compound  symmetry  case  functional  remark  result
FeCo2Ga  Fm-3m, no. 225  Re_Ga center, 1 of 8 replaced  PBEsol+DMFT  -  maximum dynamically screened moment of a d shell in the paramagnetic state 2.570 μ_B; maximum equal-time d-shell moment 2.770 μ_B
CoAuSn4  P4/mmm  (101) surface, 3.7 Å film  PBEsol+DMFT  -  maximum dynamically screened moment of a d shell in the paramagnetic state 0.546 μ_B; maximum equal-time d-shell moment 1.467 μ_B; quasiparticle mass enhancement 1.431
L21 Ni2CuSb  -  (110)-oriented surface, 6.3 Å thin film  PBEsol+DMFT  -  maximum dynamically screened moment of a d shell in the paramagnetic state 0.083 μ_B; maximum equal-time d-shell moment 0.947 μ_B; quasiparticle mass enhancement 1.360
In2V2O7  C2/m, no. 12  (110)-oriented surface, 5.1 Å thin film  PBEsol+DMFT  -  maximum dynamically screened moment of a d shell in the paramagnetic state 0.151 μ_B; maximum equal-time d-shell moment 1.514 μ_B
MnRh  Pm-3m  Ru substituting for Rh, 1 in 16  PBEsol+DMFT  -  maximum dynamically screened moment of a d shell in the paramagnetic state 3.721 μ_B; maximum equal-time d-shell moment 3.863 μ_B
Zr2V3Ir  P63/mmc, no. 194  -  PBEsol+DMFT  -  maximum dynamically screened moment of a d shell in the paramagnetic state 0.251 μ_B; maximum equal-time d-shell moment 1.924 μ_B; quasiparticle mass enhancement 1.218
NiBiTe  P3m1, no. 156  -  PBEsol+DMFT  -  maximum dynamically screened moment of a d shell in the paramagnetic state 0.046 μ_B; maximum equal-time d-shell moment 0.972 μ_B; quasiparticle mass enhancement 1.110
Zr3Fe  P4/mmm  (110) surface, 9.0 Å film  PBEsol+DMFT  -  maximum dynamically screened moment of a d shell in the paramagnetic state 0.401 μ_B; maximum equal-time d-shell moment 1.807 μ_B; quasiparticle mass enhancement 1.176
wurtzite zinc sulfide  -  Pd_Zn center, 1 of 18 replaced  PBEsol+DMFT  -  maximum dynamically screened moment of a d shell in the paramagnetic state 1.008 μ_B; maximum equal-time d-shell moment 1.222 μ_B
HfTaFe4  F-43m  Al substituting for Fe, 1 in 16  PBEsol+DMFT  -  maximum dynamically screened moment of a d shell in the paramagnetic state 0.907 μ_B; maximum equal-time d-shell moment 2.009 μ_B
NiSbO2  C2221, no. 20  (110)-oriented surface, 8.8 Å thin film  PBEsol+DMFT  -  maximum dynamically screened moment of a d shell in the paramagnetic state 0.909 μ_B; maximum equal-time d-shell moment 1.063 μ_B
D019 Fe3Sn  -  -  PBEsol+DMFT  -  maximum dynamically screened moment of a d shell in the paramagnetic state 1.887 μ_B; maximum equal-time d-shell moment 2.383 μ_B
MgZrPd2  Fm-3m, no. 225  (110)-oriented surface, 4.6 Å thin film  PBEsol+DMFT  -  maximum dynamically screened moment of a d shell in the paramagnetic state 0.012 μ_B; maximum equal-time d-shell moment 0.706 μ_B; quasiparticle mass enhancement 1.007
CaFe2SiP  I4mm, no. 107  (100)-oriented surface, 7.7 Å thin film  PBEsol+DMFT  -  maximum dynamically screened moment of a d shell in the paramagnetic state 1.478 μ_B; maximum equal-time d-shell moment 2.066 μ_B; quasiparticle mass enhancement 2.856
FePd4Co4  C2/m  -  PBEsol+DMFT  -  maximum dynamically screened moment of a d shell in the paramagnetic state 2.805 μ_B; maximum equal-time d-shell moment 2.945 μ_B
Mn7FePd6Ni2  C2, no. 5  -  PBEsol+DMFT  not the ground state  maximum dynamically screened moment of a d shell in the paramagnetic state 3.848 μ_B; maximum equal-time d-shell moment 3.947 μ_B
nickel oxide  R-3m, no. 166  Si_O center, 1 of 32 replaced  PBEsol+DMFT  -  maximum dynamically screened moment of a d shell in the paramagnetic state 1.881 μ_B; maximum equal-time d-shell moment 1.911 μ_B
RhCo3  P63/mmc, no. 194  -  PBEsol+DMFT  -  maximum dynamically screened moment of a d shell in the paramagnetic state 0.723 μ_B; maximum equal-time d-shell moment 1.630 μ_B; quasiparticle mass enhancement 1.995
Nb5Se4  I4/m, no. 87  -  PBEsol+DMFT  -  maximum dynamically screened moment of a d shell in the paramagnetic state 0.099 μ_B; maximum equal-time d-shell moment 1.706 μ_B; quasiparticle mass enhancement 1.115
1T-vanadium disulfide  P-3m1, no. 164  -  PBEsol+DMFT  -  maximum dynamically screened moment of a d shell in the paramagnetic state 0.460 μ_B; maximum equal-time d-shell moment 1.837 μ_B
MnPd4  I4/m, no. 87  (110)-oriented surface, 4.3 Å thin film  PBEsol+DMFT  not the ground state  maximum dynamically screened moment of a d shell in the paramagnetic state 4.234 μ_B; maximum equal-time d-shell moment 4.296 μ_B
chalcopyrite zinc germanium phosphide  I-42d, no. 122  Co_Zn center, 1 of 8 replaced  PBEsol+DMFT  -  maximum dynamically screened moment of a d shell in the paramagnetic state 2.557 μ_B; maximum equal-time d-shell moment 2.678 μ_B
Fe2Ni7  P-31m  -  PBEsol+DMFT  -  maximum dynamically screened moment of a d shell in the paramagnetic state 2.240 μ_B; maximum equal-time d-shell moment 2.583 μ_B
ordered Co2FeSi0.75Ge0.25  Pm-3m, no. 221  -  PBEsol+DMFT  -  maximum dynamically screened moment of a d shell in the paramagnetic state 2.500 μ_B; maximum equal-time d-shell moment 2.708 μ_B